First-principles data

According to DFT (r2SCAN), tetragonal Pt9NiHf2 [#123] has an EFG Vzz (Hf) of -1.79 ×10²¹ V/m², a Hf quadrupolar coupling constant CQ (absolute value) of 146 MHz, a highest zero-field quadrupole resonance frequency of the Hf nuclei of 31.2 MHz, an EFG Vzz (Ni) of -1.50 ×10²¹ V/m² and a Ni quadrupolar asymmetry parameter ηQ of 0.72.
According to r2SCAN with HSE06 band edges, an oxygen-for-nitrogen substitution in triclinic TiBa4N4 [#2] (2i site, fractional coordinates 0.46, 0.18, 0.13, in equilibrium with the competing phases the host would decompose into) (remark: further charges may be stable) has a midgap formation energy of 0.26 eV.
According to r2SCAN with HSE06 band edges, a tungsten-for-niobium substitution in tetragonal dysprosium orthoniobate (optimal growth conditions for forming the defect) has a defect formation energy at the valence band maximum (q = +1) of -3.68 eV, a defect formation energy at the valence band maximum (q = 0) of 0.51 eV and a defect formation energy at the valence band maximum (q = -1) of 5.59 eV.
According to r2SCAN with spin–orbit coupling, V2MnPd9 [P4/mmm] has a MAE density of 0.084 MJ/m³ and a magnetic anisotropy energy (MAE) of 0.031 meV per magnetic atom.
At the r2SCAN with spin–orbit coupling level, Ti6FeS2 [P-62m] shows a MAE density of 0.056 MJ/m³ and a magnetic anisotropy energy (MAE) of 0.045 meV per magnetic atom.
According to HSE06 with spin–orbit coupling, orthorhombic GaSr3P3 [#64] has an intrinsic conductivity normalised by the relaxation time τ at 600 K of 6.7e-06 ×10¹⁸ per Ω m s.
According to DFT (r2SCAN), Cs3AuF6 [P4/mnc] has an EFG Vzz (Au) of -29.0 ×10²¹ V/m², an Au quadrupolar asymmetry parameter ηQ of 0.00, an Au quadrupolar coupling constant CQ (absolute value) of 383 MHz and a highest zero-field quadrupole resonance frequency of the Au nuclei of 192 MHz.
According to DD-RSH-CAM, a titanium-on-magnesium antisite in ilmenite magnesium titanium trioxide has an E_CBM - E(+/2+) of 2.43 eV.
According to DFT (r2SCAN), V3Ir2Pt [P4/mmm] has an EFG Vzz (Ir) of 12.3 ×10²¹ V/m², an Ir quadrupolar asymmetry parameter ηQ of 0.00, an Ir quadrupolar coupling constant CQ (absolute value) of 243 MHz, a highest zero-field quadrupole resonance frequency of the Ir nuclei of 122 MHz, an EFG Vzz (Pt) of 2.46 ×10²¹ V/m² and a Pt quadrupolar asymmetry parameter ηQ of 0.00.
According to r2SCAN+rVV10, Bi(0001) in contact with RuB2(110) has a work of adhesion (capped at twice the metal surface energy) of 0.70 J/m2.
At the HSE06 with spin–orbit coupling level, HfZrS6 [Pm] shows a Seebeck coefficient at zero doping and 900 K with 1/τ(E) ∝ DOS(E) of -857 μV K⁻¹.
In experiments on TiO2 (P42/mnm), the band gap is 3.0 eV (rutile, bulk). According to G₀W₀@PBE, rutile TiO2 [P42/mnm] (on the r2SCAN structure) has a theoretical Eg of 3.22 eV.
At the r2SCAN+rVV10 with HSE06 band edges level, SrCuAs(0001) deposited on BiF3(100) shows a conduction band lineup (SrCuAs measured from BiF3) of -0.72 eV.
At the DFT (r2SCAN) level, trigonal CoLiK2H6 [#164] (at a temperature of 300 K) shows a percentage contribution of four-phonon processes to the scattering of heat-carrying phonons of 16.
According to r2SCAN with spin–orbit coupling, trigonal CrLiK2H6 [#164] has a Cr orbital moment for magnetization along [0 −0.01 1] of -0.013 μB and an orbital contribution to the Cr magnetic moment with spins oriented along the a axis of -0.013 μB.
At the DFT (r2SCAN) level, tetragonal AuRh4Sc5 [#123] shows an EFG Vzz (Au) of 2.02 ×10²¹ V/m², an Au quadrupolar asymmetry parameter ηQ of 0.00, an Au quadrupolar coupling constant CQ (absolute value) of 26.7 MHz and a highest zero-field quadrupole resonance frequency of the Au nuclei of 13.3 MHz.
According to r2SCAN with spin–orbit coupling, hexagonal V2AsN [#194] has a mL(As) with spins along the c direction of 0.003 μB and an orbital contribution to the As magnetic moment with spins oriented along the a axis of 0.002 μB.
According to r2SCAN with spin–orbit coupling, trigonal GaNiFe [#156] has a MAE density of -0.068 MJ/m³ and a magnetic anisotropy energy (MAE) of -0.010 meV per magnetic atom.
At the r2SCAN with spin–orbit coupling level, β-HfNBr [R-3m] shows an intrinsic electrical conductivity in the a direction divided by the relaxation time at 900 K of 2.5e-05 ×10¹⁸ per Ω m s and an undoped conductivity σ along lattice vector c divided by scattering time τ at 900 K of 1.1e-05 ×10¹⁸ per Ω m s.
At the DFT (r2SCAN) level, In2Ga3P3S3 [Pmm2] shows a square root of the per-axis mean-square displacement (MSD) of In at 298 K of 0.107 angstrom, a square root of the per-axis mean-square displacement (MSD) of Ga at 298 K of 0.093 angstrom, a square root of the per-axis mean-square displacement (MSD) of P at 298 K of 0.089 angstrom and a square root of the per-axis mean-square displacement (MSD) of S at 298 K of 0.126 angstrom.
According to r2SCAN with spin–orbit coupling, Ti2Co2Au [P4/mbm] has a mL(Ti) with spins along the c direction of -0.011 μB, a mL(Co) with spins along the c direction of 0.038 μB and an orbital contribution to the Co magnetic moment with spins oriented along the a axis of 0.026 μB.
According to DFT (r2SCAN), the 197Au Mössbauer spectrum of Mg4NiAu2 [R-3m] has a quadrupole splitting ΔEQ of Au of -0.29 mm/s, an EFG Vzz (Au) of -2.69 ×10²¹ V/m² and an Au quadrupolar asymmetry parameter ηQ of 0.00.
According to HSE06 with spin–orbit coupling, the interface of In0.375Al0.5Ga0.125As0.1875P0.8125 with In0.25Al0.5625Ga0.1875As0.75P0.25, pseudomorphic on GaAs(001) has a conduction band lineup (In0.25Al0.5625Ga0.1875As0.75P0.25 measured from In0.375Al0.5Ga0.125As0.1875P0.8125) of 0.024 eV.
At the r2SCAN+rVV10 level, monoclinic PdBa4N [#12] shows a ħω_p of 1.79 eV, an RMS Fermi velocity of 3.29 ×10⁵ m/s, a ρ0 × λ of 52.0 ×10⁻¹⁶ Ω m², a minimum unscreened plasma frequency of 0.68 eV, a largest intraband plasma frequency of 2.84 eV and a resistivity–mean free path product along the best axis of 21.3 ×10⁻¹⁶ Ω m².